{"compound": "the reaction Si2H6* → SiH3SiH2* + H* on Mo(110) precovered with 7.1 F per nm²", "system": "1.12 nm² cell", "method": "RPBE//rev-vdW-DF2", "remark": "not checked against measurements; the layer rearranges into a higher form than its reference, and a lower one may exist; an adsorbate has partly split; an adsorbed state may be short-lived; it may split as it lands", "surface reaction energy ΔE, each adsorbate in its own cell [eV]": -1.08}
{"compound": "reaction Ru(chd)(CO)* → Ru(CO)* + chd* on Ru(10-15)", "system": "chd: 1,3-cyclohexadiene", "method": "RPBE//rev-vdW-DF2", "remark": "this method puts whole depositions too far uphill", "surface reaction energy ΔE, each adsorbate in its own cell [eV]": -0.50}